Relaxed structures from a DFT study of N on O's site near the interface of amorphous Al2O3 on amorphous InGa3Zn2O8

They can include metastable forms and reference structures, such as a clean host or a free molecule. Learned potentials proposed many of the starting structures, and made any amorphous part.

A periodic cell (Al104Ga60In20NO315Zn40, charge +1), relaxed in HSE06:
540
Lattice="11 11 0 -11 11 0 0 0 25.3497" pbc="T T T"
O -3.126 9.36 0.223
O 7.835 9.357 0.203
Ga -2.649 14.907 0.182
Ga -2.661 3.959 0.254
O 0.296 9.894 0.277
O 0.264 20.909 0.263
In 2.518 3.913 0.402
In 2.523 14.887 0.402
O 5.562 7.194 0.587
Zn 7.465 11.285 0.635
O -5.382 7.186 0.72
Zn -3.43 11.312 0.702
Zn -7.424 11.692 0.682
Zn 3.589 11.675 0.707
Ga -1.403 9.086 0.91
Ga 5.525 16.24 0.936
Ga -5.457 16.252 0.946
Ga -1.437 20.097 0.912
Ga 3.494 7.351 0.976
Ga 3.405 18.332 0.983
O -2.031 5.512 1.099
O 3.689 5.47 1.114
O -2.076 16.474 1.095
O 3.67 16.467 1.104
In 0.01 6.21 1.244
O 1.558 7.727 1.164
O -5.198 14.206 1.184
O 5.776 14.187 1.182
In -0.048 17.185 1.218
O 1.485 18.714 1.173
O -2.017 2.873 1.587
O -1.998 13.839 1.551
O 0.333 1 1.729
Zn -0.07 2.883 1.655
O -7.723 10.116 1.731
O 0.364 11.987 1.743
O -8.026 13.319 1.665
O 2.969 13.306 1.689
Zn -0.051 13.873 1.663
O 3.312 10.094 1.757
Zn -9.57 9.708 1.871
Zn 1.462 9.686 1.896
O -1.992 10.54 2.133
O 8.966 10.545 2.11
O -4.69 11.358 2.186
O 6.26 11.356 2.187
O 0.76 4.482 2.302
O -1.111 7.81 2.31
O -1.132 18.8 2.31
O 0.717 15.493 2.353
Ga -4.935 13.103 2.589
Ga 6.038 13.106 2.605
Zn -2.68 6.421 2.745
O -7.077 7.817 2.74
Zn -2.727 17.441 2.68
O -5.012 5.508 2.767
O 3.973 7.802 2.776
O -4.997 16.562 2.769
O -3.748 8.001 3.073
O 7.239 8.015 3.074
Ga -0.677 11.36 3.142
Ga 10.265 11.386 3.12
Zn -2.301 14.708 3.191
Zn -2.296 3.663 3.288
Ga -5.384 7.289 3.279
Ga 5.63 7.312 3.447
Ga -7.141 9.884 3.438
In 7.281 10.02 3.449
Ga -8.16 13.034 3.446
Ga 3.873 9.85 3.477
In -3.687 10.002 3.46
Ga 2.837 13.007 3.474
O 0.421 9.846 3.618
O 0.373 20.854 3.57
O 0.948 6.743 3.822
O -6.324 13.553 3.826
Ga -0.276 8.096 3.947
O -3.676 13.471 3.888
O 7.283 13.459 3.91
O 4.656 13.552 3.863
Zn -6.228 15.6 3.865
Zn 4.791 15.582 3.909
O 0.958 17.751 3.921
Ga -0.287 19.096 3.936
Ga 1.259 4.834 4.037
O 2.905 11.341 4.149
O -8.108 11.37 4.119
Ga 1.265 15.837 4.077
O -1.006 1.863 4.247
O -2.252 16.276 4.2
O -2.301 5.253 4.275
Zn 2.791 7.129 4.287
O -0.941 12.824 4.279
Zn 2.822 18.145 4.302
O 5.441 9.668 4.407
O -5.564 9.761 4.36
O 1.749 2.958 4.549
O 3.094 5.213 4.575
O 1.762 13.951 4.584
O 3.108 16.209 4.649
O -2.34 10.681 4.926
O 8.651 10.681 4.897
O -8.027 8.934 5.009
O 2.986 8.885 5.039
O -5.86 7.223 5.117
Zn -9.391 10.355 5.085
Ga -2.653 12.535 5.145
Zn 1.657 10.339 5.185
Ga 8.302 12.519 5.178
O 5.21 7.16 5.268
Ga -5.491 13.468 5.518
O -0.971 8.034 5.603
Ga 5.491 13.461 5.565
O -5.049 15.271 5.551
O 5.93 15.265 5.62
O -0.935 19.07 5.625
Zn -0.312 2.944 5.842
O 0.501 4.737 5.764
Zn -0.17 13.857 5.831
O 0.548 15.706 5.825
Ga -6.361 8.866 5.934
Ga 4.607 8.793 6.032
O 6.625 12.102 6.017
O -4.301 12.189 6.078
In -3.137 15.995 6.058
In -3.153 5.007 6.193
O -2.216 13.919 6.417
Zn 4.856 16.87 6.406
O -2.265 2.875 6.45
In 2.411 3.869 6.457
Zn 4.88 5.751 6.523
In 2.491 14.886 6.51
Zn -0.198 17.374 6.531
Zn -0.206 6.396 6.604
In -1.818 9.587 6.693
In 9.124 9.599 6.671
O -6.924 13.471 6.68
O 0.617 21.346 6.681
O 0.746 10.338 6.819
O 4.078 13.447 6.761
O -6.413 10.474 6.942
O 4.541 10.399 7.038
O -3.838 9.217 7.232
O 7.125 9.164 7.254
Ga -4.652 10.848 7.349
Ga 6.32 10.811 7.326
O -1.842 16.849 7.332
O 0.953 2.505 7.413
O -1.759 5.716 7.457
O 1.36 7.153 7.472
O 1.079 13.502 7.472
O 1.316 18.129 7.502
O 3.513 5.088 7.645
O -4.64 6.036 7.632
Zn -9.457 11.657 7.743
O 3.633 16.152 7.715
O -6.707 8.091 7.758
O -4.601 16.774 7.777
Ga 0.887 19.832 7.777
O 4.271 8.022 7.855
Ga 0.962 8.822 7.936
O -2.044 11.323 8.023
O 8.904 11.309 7.99
Zn 1.596 11.611 7.997
In -2.883 13.256 8.323
O -0.834 8.859 8.443
Ga -6.522 12.992 8.389
In 8.121 13.27 8.447
Ga 4.48 12.922 8.473
O -0.851 20.002 8.526
Ga -7.076 9.835 8.622
O 6.197 12.203 8.612
O -4.812 12.26 8.625
Zn 2.946 17.795 8.618
Zn 2.861 6.614 8.665
In 6.191 7.771 8.804
In -4.737 7.856 8.767
Ga 3.922 9.792 8.775
O -8.893 9.581 8.882
O -7.787 11.794 8.855
O 3.271 11.707 9.042
Ga 5.549 15.874 8.961
O -3.805 4.022 9.09
Zn -2.144 16.287 9.1
Ga 0.413 2.781 9.207
O 2.112 9.521 9.174
Ga 0.451 13.788 9.215
Ga -5.3 15.773 9.229
Zn -2.163 5.224 9.265
O -1.258 14.348 9.306
O -1.3 3.275 9.501
O -3.653 14.914 9.526
O 0.326 0.891 9.647
O -5.442 9.773 9.563
O 4.536 14.363 9.61
O 5.579 9.703 9.684
Ga 9.696 10.918 9.665
Ga -1.323 11.05 9.731
O 0.337 11.957 9.707
O -6.435 14.318 9.653
O 1.676 3.933 9.841
O -3.122 7.246 9.925
Ga -1.444 7.97 9.926
O -3.127 18.258 9.913
Ga -1.44 18.957 9.931
O -6.019 6.357 9.96
O 1.61 15.002 9.993
O 5.136 6.269 10.075
O -0.784 17.288 10.22
Zn -8.996 11.11 10.339
O -0.783 6.327 10.386
Zn 6.495 11.315 10.41
Zn -4.667 11.319 10.51
O 8.361 12.035 10.468
O -2.743 12.118 10.494
O 2.502 6.67 10.584
O 2.248 18.083 10.569
Ga 3.131 3.358 10.846
Zn 2.036 10.918 10.78
O -1.299 9.588 10.881
Ga 3.201 14.409 10.854
O -1.211 20.5 10.999
In 0.912 16.627 11.066
In 0.908 5.498 11.186
In -2.294 14.014 11.209
O -7.941 9.875 11.335
In -1.814 2.623 11.625
O -8.499 12.756 11.56
O 2.552 12.89 11.583
Ga 4.09 6.506 11.67
O 3.354 9.766 11.688
Zn -3.446 17.446 11.705
Ga -6.408 6.464 11.762
Zn -2.974 6.455 11.839
Ga 2.282 19.376 11.92
O 0.043 3.505 11.958
O 5.638 12.093 11.964
O -0.375 14.066 12.041
O 3.642 15.789 12.015
O 3.606 4.622 12.081
O -5.59 12.038 12.07
O -2.687 4.529 12.158
O -2.794 15.685 12.256
O -4.791 7.033 12.424
O 5.857 7.07 12.398
Zn 4.818 10.468 12.54
N 0.637 10.908 12.496
Zn -7.281 11.234 12.538
Ga 0.955 12.756 12.474
Ga -0.831 9.444 12.722
O -0.697 1.082 12.829
Ga 1.09 1.544 12.816
Ga -1.182 20.1 12.827
O -2.36 8.093 12.935
O 0.612 19.232 12.902
O -7.432 7.513 12.963
Ga 2.423 8.94 13.023
O -2.63 18.935 12.96
O 0.642 8.276 13.145
O 0.489 16.497 13.107
O 3.372 7.335 13.213
O 0.687 5.579 13.294
Ga 6.249 12.957 13.412
O -9.016 11.048 13.517
Ga -4.703 12.746 13.48
Ga 6.622 8.183 13.618
Ga -4.116 8.36 13.574
O 1.595 10.659 13.601
O -2.835 13.011 13.637
O 8.084 13.157 13.624
Al -0.134 14.936 13.6
Al 0.073 4.01 13.665
O -4.908 14.578 13.701
O 6.051 14.751 13.657
Zn 4.171 15.213 13.742
Al -3.105 4.141 13.826
O 6.219 10.002 13.836
Zn -6.757 15.204 13.795
O -4.45 10.131 13.895
Al -3.191 15.136 13.889
O 1.114 13.762 14.004
O 1.271 2.807 14.106
Al 0.649 17.924 14.14
Al 0.702 6.954 14.323
O 9.69 10.015 14.415
O -1.355 10.227 14.377
O -1.413 4.034 14.612
Ga 9.42 11.955 14.566
O -1.521 15.074 14.656
O -3.456 5.628 14.806
Al -7.249 7.486 14.806
O 3.152 9.211 14.845
O -3.55 16.633 14.839
Ga -1.763 11.985 14.864
O 4.248 16.727 15.028
Al 3.684 7.475 15.065
O -5.169 7.649 15.105
O -7.644 9.265 15.111
Al -8.989 10.449 15.15
O 5.464 12.419 15.069
O 2.065 17.692 15.099
O 4.21 5.682 15.163
O 5.779 7.607 15.211
O -5.48 12.372 15.178
O -0.69 18.234 15.217
O -0.713 7.236 15.308
O 2.021 6.692 15.432
Al 1.963 10.396 15.414
Al 6.291 10.867 15.406
O 3.262 14.454 15.416
O 3.315 3.391 15.497
Al -4.597 10.849 15.457
Al -5.079 5.82 15.618
Al -1.104 8.986 15.655
Al -5.131 16.792 15.738
Al -2.226 17.47 15.741
Al -2.244 6.49 15.831
Al 1.384 13.523 15.771
Al 2.529 16.109 15.85
O -0.481 1.857 15.892
Al 1.433 2.453 15.864
Al 2.549 5.03 15.919
O 7.952 11.335 15.862
O -0.522 12.926 15.925
Al -1.013 19.957 15.872
O 2.249 12.018 15.969
O 0.678 20.62 16.035
O -2.707 8.269 16.09
O -3.014 11.338 16.101
O -8.704 11.918 16.062
Al 4.757 13.74 16.142
O 0.814 15.264 16.075
O -2.68 19.202 16.122
O 0.85 4.206 16.172
O 0.495 9.646 16.152
Al -6.211 13.692 16.219
Al -1.12 3.544 16.396
Al -1.127 14.612 16.443
O -5.15 15.106 16.54
O 5.836 15.138 16.476
O -5.299 9.781 16.616
O 5.638 9.767 16.602
Al -4.375 8.227 16.761
Al 6.653 8.232 16.759
Al -6.955 9.303 16.761
O 8.144 13.827 16.931
O -1.965 5.137 16.966
O -6.955 7.589 16.979
O -2.854 13.857 17.012
O -1.988 16.189 16.965
O 3.964 7.673 17.051
O -4.206 6.386 17.163
O -4.278 17.378 17.247
Al -3.632 4.357 17.366
O 2.767 10.186 17.383
Al -3.632 15.397 17.415
Al 8.012 12.162 17.453
Al 4.231 9.316 17.577
Al -3.001 12.232 17.633
O 4.35 12.933 17.616
O 2.656 16.291 17.59
O 2.69 5.204 17.663
O -8.094 10.159 17.661
O -6.647 12.915 17.701
O 1.594 2.473 17.826
O 1.575 13.539 17.788
Al 1.157 20.585 17.782
Al 1.005 9.579 17.875
Al -8.27 11.982 17.941
Al 2.68 12.043 17.864
Al 2.807 6.881 18.137
O -0.725 20.082 18.146
O -0.631 3.434 18.242
Al 1.203 4.292 18.249
Al 2.92 17.943 18.162
O 1.467 18.923 18.23
O 1.441 7.941 18.312
O 6.595 11.58 18.342
O -0.635 14.47 18.253
Al 1.232 15.338 18.256
O -0.717 9.098 18.434
O -4.431 11.598 18.414
O 9.442 11.791 18.428
O -4.079 8.515 18.497
O 6.893 8.527 18.498
Al -0.01 1.773 18.567
O 0.191 5.725 18.607
O -10.06 11.159 18.617
O 0.948 11.218 18.621
O -1.582 11.835 18.591
Al -0.013 12.814 18.599
O 0.173 16.732 18.578
Al -3.692 6.804 18.949
Al -1.46 5.027 18.962
Al -1.459 16.059 19.005
Al -3.676 17.817 18.972
Al -0.177 18.428 18.982
O -3.447 4.716 19.087
O -1.959 6.806 19.114
Al -0.221 7.418 19.051
O -3.418 15.764 19.128
O -1.941 17.858 19.141
Al 5.198 12.516 19.173
Al 9.586 10.267 19.339
Al -5.838 12.52 19.26
O 4.628 9.345 19.356
Al -4.568 10.025 19.436
Al 6.469 9.991 19.53
Al -1.495 10.275 19.477
O 3.441 11.877 19.574
O 3.527 6.768 19.743
O -6.212 9.317 19.671
O -7.562 11.887 19.7
O 3.538 17.784 19.779
O 1.923 4.23 20.05
O 1.946 15.26 20.034
O -4.98 6.389 20.088
O 6.027 6.418 20.119
O -4.963 13.87 20.142
O 8.097 10.21 20.223
O 6.029 13.814 20.171
O 0.533 1.862 20.279
O -3.004 10.086 20.298
O 0.549 12.906 20.297
Al 4.918 7.783 20.528
Al -9.916 11.123 20.494
Al 1.034 11.165 20.529
Al 6.206 15.631 20.518
Al -4.795 15.661 20.535
Al -6.019 7.791 20.648
O -8.819 9.709 20.62
O 2.144 9.748 20.585
O 5.653 11.365 20.578
O -1.137 4.698 20.694
Al -7.144 10.426 20.718
Al 3.835 10.482 20.673
O -5.263 11.429 20.68
O -1.132 15.682 20.712
O 0.271 18.468 20.692
Al 3.004 5.449 20.785
O 0.221 7.45 20.767
Al 3.011 16.479 20.811
O -0.462 21.303 20.79
O -0.523 10.395 20.89
Al 1.394 3.011 21.225
O 6.288 8.82 21.176
Al 1.399 14.065 21.232
O 4.43 4.552 21.354
O 4.439 15.574 21.374
Al 1.779 8.148 21.535
Al 6.649 12.679 21.537
Al -4.365 12.776 21.497
Al 1.8 19.132 21.55
Al 0.15 5.769 21.577
O -4.667 8.529 21.62
Al 0.135 16.811 21.568
O 3.698 8.282 21.797
O 1.926 6.257 21.92
O -7.327 8.189 21.892
Al -3.326 9.526 21.947
Al 7.675 9.659 21.856
O 8.321 13.37 21.947
O 1.896 17.243 21.937
O -3.759 4.88 22.031
O -2.685 13.31 21.972
O -3.742 15.845 22.023
Al -2.093 4.211 22.101
Al -2.073 15.164 22.137
O -8.236 13.422 22.243
O 2.762 13.447 22.235
O -9.911 11.386 22.29
O 1.085 11.399 22.327
O 0.544 3.991 22.391
O 0.534 15.008 22.404
O -7.021 10.9 22.523
O 3.95 10.946 22.48
Al -6.799 14.365 22.648
Al 4.212 14.372 22.65
Al -0.311 21.2 22.599
Al -0.3 10.175 22.659
O 7.055 11.135 22.719
O -1.875 20.098 22.718
O -1.821 9.014 22.751
O -5.309 13.436 22.849
O 5.681 13.419 22.85
O -1.123 17.048 22.791
O -1.128 5.924 22.858
O -3.823 11.075 22.881
O 0.91 8.825 23.047
O 0.855 19.818 23.04
Al -8.443 11.812 23.053
Al 2.548 11.849 23.067
O 5.1 6.439 23.232
Al -4.372 5.781 23.433
O -5.947 6.383 23.449
Al 4.273 7.923 23.415
Al -4.359 16.766 23.408
Al -6.717 7.915 23.492
Al -5.555 10.805 23.55
Al 5.424 10.841 23.487
Al -2.49 12.341 23.468
Al -1.677 18.5 23.524
Al -1.664 7.427 23.568
Al 8.746 12.739 23.561
O -1.678 3.586 23.913
O -0.996 11.464 23.915
O 10.045 11.558 23.891
O -1.678 14.747 23.911
O -3.349 7.105 24.032
O 5.502 9.137 23.982
O -3.367 18.137 23.953
Al 0.094 3.998 24.053
Al 0.084 14.972 24.064
O -5.537 9.139 24.152
O -6.903 14.496 24.404
O 4.097 14.463 24.412
O 2.987 8.031 24.604
O 2.946 19.04 24.637
O -8.853 11.568 24.707
O 2.163 11.57 24.724
O -4.295 4.598 24.82
Al 1.155 8.391 24.782
Al -5.256 13.595 24.762
Al 5.75 13.569 24.76
O -4.322 15.612 24.804
Al 1.106 19.401 24.779
O 5.175 11.83 24.921
O -5.839 11.87 24.918
O -3.432 12.922 24.858
O 7.557 12.919 24.863
O 0.966 5.182 24.992
O -0.635 7.701 24.986
Al 6.64 8.206 24.988
O 0.96 16.148 25.019
O -0.693 18.726 24.986
O 0.579 2.629 25.065
Al -4.342 8.19 25.069
O 0.566 13.596 25.063
Al 0.445 0.772 25.226
Al 0.449 11.755 25.238
